DFT results

DFT (r2SCAN) predicts that K4Cm2(CO3)3F4 (space group C2) has an average Bader volume per K atom of 19.1 Å3, a mean Bader volume per curium atom of 16.6 Å3, an average Bader volume per C atom of 3.5 Å3, an average Bader volume per O atom of 15.3 Å3 and an average Bader volume per F atom of 16.2 Å3.
DFT (r2SCAN) predicts that orthorhombic perovskite calcium titanium trioxide has an average Bader volume per Ca atom of 11.3 Å3, an average Bader volume per Ti atom of 6.7 Å3 and an average Bader volume per O atom of 12.6 Å3.
DFT (r2SCAN) gives trigonal TlSrIO6 (space group P-31c) an average Bader volume per Tl atom of 16.4 Å3, an average Bader volume per Sr atom of 18.0 Å3, an average Bader volume per I atom of 8.5 Å3 and an average Bader volume per O atom of 15.8 Å3.
DFT (r2SCAN) predicts that monoclinic Ba4AlNbO8 (barium aluminum niobium oxide) (space group P21/c) has an average Bader volume per Ba atom of 23.6 Å3, an average Bader volume per Al atom of 3.6 Å3, an average Bader volume per Nb atom of 9.0 Å3 and an average Bader volume per O atom of 15.5 Å3.
DFT (r2SCAN) gives monoclinic Cs2SrNb2O7 (cesium strontium niobium oxide) (space group C2/m) an average Bader volume per Cs atom of 31.9 Å3, an average Bader volume per Sr atom of 16.0 Å3, an average Bader volume per Nb atom of 9.0 Å3 and an average Bader volume per O atom of 13.9 Å3.
r²SCAN+rVV10 gives monoclinic Fr2RbBiBr6 (francium rubidium bismuth bromide) (space group P21/c) an average Bader volume per Fr atom of 45.7 Å3, an average Bader volume per Rb atom of 27.8 Å3, an average Bader volume per Bi atom of 21.7 Å3 and an average Bader volume per Br atom of 44.1 Å3.
r²SCAN+rVV10 gives tetragonal Sr2Sn2Bi intermetallic (space group P4/mbm) an average Bader volume per Sr atom of 21.4 Å3, an average Bader volume per Sn atom of 39.4 Å3 and an average Bader volume per Bi atom of 43.6 Å3.
r²SCAN+rVV10 gives monoclinic Li2C5O5·2H2O (space group C2/c) an average Bader volume per Li atom of 3.1 Å3, an average Bader volume per H atom of 1.8 Å3, an average Bader volume per C atom of 6.8 Å3 and an average Bader volume per O atom of 17.9 Å3.
r²SCAN+U+rVV10 predicts that trigonal Rb3TlMn2Br9 (rubidium thallium manganese bromide) (space group P-3m1) has an average Bader volume per Rb atom of 31.5 Å3, an average Bader volume per Tl atom of 23.1 Å3, an average Bader volume per Mn atom of 11.8 Å3 and an average Bader volume per Br atom of 38.5 Å3.
DFT (r2SCAN) predicts that LaYInAl (space group P4mm) has an average Bader volume per La atom of 25.9 Å3, an average Bader volume per Y atom of 18.1 Å3, an average Bader volume per In atom of 33.7 Å3 and an average Bader volume per Al atom of 30.7 Å3.
DFT (r2SCAN) gives monoclinic AgCrO3F (space group C2/m) an average Bader volume per Ag atom of 19.4 Å3, an average Bader volume per Cr atom of 7.2 Å3, an average Bader volume per O atom of 15.6 Å3 and an average Bader volume per F atom of 14.7 Å3.
r²SCAN+rVV10 predicts that triclinic C3H4N3ORbS3 (space group P-1) has an average Bader volume per Rb atom of 27.3 Å3, an average Bader volume per C atom of 7.2 Å3, an average Bader volume per O atom of 19.6 Å3, an average Bader volume per N atom of 13.7 Å3, an average Bader volume per H atom of 2.5 Å3 and an average Bader volume per S atom of 29.9 Å3.
DFT (r2SCAN) gives triclinic Cr2Ni13 intermetallic (space group P-1) an average Bader volume per Cr atom of 9.7 Å3 and an average Bader volume per Ni atom of 11.0 Å3.
DFT (r2SCAN) gives trigonal La2Pd3PtIn2 intermetallic (space group P3m1) an average Bader volume per La atom of 21.6 Å3, an average Bader volume per Pd atom of 22.0 Å3, an average Bader volume per Pt atom of 25.5 Å3 and an average Bader volume per In atom of 20.9 Å3.
DFT (r2SCAN) gives tetragonal La5YMg4 intermetallic (space group P4/mmm) an average Bader volume per La atom of 33.8 Å3, an average Bader volume per Y atom of 37.1 Å3 and an average Bader volume per Mg atom of 29.9 Å3.
r²SCAN+U gives cubic Rb2UTaO6 (rubidium uranium tantalum oxide) (space group Fm-3m) an average Bader volume per Rb atom of 20.4 Å3, an average Bader volume per U atom of 15.2 Å3, an average Bader volume per Ta atom of 9.2 Å3 and an average Bader volume per O atom of 13.6 Å3.